Computed values

| compound | space group | functional | result |
|---|---|---|---|
| InGaAlAs3 | P3m1 | DFT-PBEsol | elastic constant C33 129.9 GPa; elastic constant C44 30.87 GPa; Poisson's ratio (Hill average) 0.270; Vickers hardness (empirical estimate) 5.294 GPa; longitudinal speed of sound in a polycrystal 4.753 km/s; transverse speed of sound in a polycrystal 2.667 km/s |
| GaAlTe3 | R32 | DFT-r2SCAN | elastic constant C33 96.81 GPa; elastic constant C44 12.52 GPa; Poisson's ratio (Hill average) 0.349; longitudinal speed of sound in a polycrystal 3.717 km/s; transverse speed of sound in a polycrystal 1.788 km/s; elastic Debye temperature 198.3 K |
| Ti4AlC2S | P-6m2 | DFT-HSE06 | elastic constant C33 334.3 GPa; elastic constant C44 144.8 GPa; Poisson's ratio (Hill average) 0.173; longitudinal speed of sound in a polycrystal 9.047 km/s; transverse speed of sound in a polycrystal 5.691 km/s; elastic Debye temperature 793.6 K |
| CaTlSbBr6 | P312 | DFT-PBEsol | elastic constant C33 13.72 GPa; elastic constant C44 6.78 GPa; highest zone-centre vibration of the computed cell 203.9 cm⁻¹; Poisson's ratio (Hill average) 0.346; longitudinal speed of sound in a polycrystal 2.231 km/s; transverse speed of sound in a polycrystal 1.081 km/s |